Task: estimate the r²SCAN-L result for monoclinic Pb2HgSnTe3Se in Pm (remark: doubtful: it includes the strain energy of another functional's geometry).
Answer: energy relative to the composition-weighted average of Pb2HgSnTe4 and Pb2HgSnSe4 in their P2/m forms -12.38 meV/atom